Computed values

With r2SCAN meta-GGA, we obtain for B on Si's site next to P on Si's site in 4H-SiC [P63mc] (4H polytype, charge 0, on the Si site with 4 C at 1.89 to 1.90 Å and the Si site with 4 C at 1.88 to 1.89 Å) (remark: such values missed their lab check) a defect-induced change in the 1s binding energy of one carbon atom 1.0 Å from the center of the defect (initial-state model, relative to the perfect crystal) of 0.63 eV, a defect-induced change in the 1s binding energy of one carbon atom 2.0 Å from the center of the defect (initial-state model, relative to the perfect crystal) of -0.17 eV, an initial-state C 1s core-level binding-energy shift relative to the perfect crystal, averaged over 2 atoms 2.4 Å from the defect center of 0.78 eV, an initial-state Si 2p core-level binding-energy shift relative to the perfect crystal, averaged over 3 atoms 2.6 Å from the defect center of 0.00 eV, an initial-state C 1s core-level binding-energy shift relative to the perfect crystal, averaged over 2 atoms 2.9 Å from the defect center of -0.21 eV and a defect-induced change in the 1s binding energy of one carbon atom 3.2 Å from the center of the defect (initial-state model, relative to the perfect crystal) of 0.85 eV.
With r2SCAN meta-GGA, we obtain for hydrogen in an interstitial position in C (carbon) [Fd3̄m] (charge -1) (remark: such values missed their lab check) an initial-state C 1s core-level binding-energy shift relative to the perfect crystal, averaged over 2 atoms 1.2 Å from the defect center of -3.74 eV, an initial-state C 1s core-level binding-energy shift relative to the perfect crystal, averaged over 6 atoms 2.0 Å from the defect center of -1.17 eV and an initial-state C 1s core-level binding-energy shift relative to the perfect crystal, averaged over 7 atoms 2.6 Å from the defect center of -0.71 eV.